Simulation summary

- HfIr7N16 [P1]: r2SCAN K_0 335 GPa